{"compound": "Ga-Zn-O in the amorphous phase (Ga:Zn at. ratio 1:1)", "system": "Ga atom (neighbours O at 1.83, 1.85 and 1.91 Å; H at 1.56 Å; nearest metal Zn at 2.85 Å; 1.56 Å from the defect) at interstitial H (charge -1; as H on metal; nearest metals Ga at 1.6 Å, Zn at 2.4 Å, Ga at 3.0 Å, Ga at 3.2 Å and Zn at 3.3 Å)", "method": "LAK ΔSCF on r²SCAN geometries", "remark": "not checked against measurements; a learned potential made the glass; usually not the lowest form at this charge; without the cell's charged background, about 0.2 eV higher per unit of positive charge", "core-level Ga 2p binding-energy shift (relative to its element's mean in the defect-free film) [eV]": -0.39}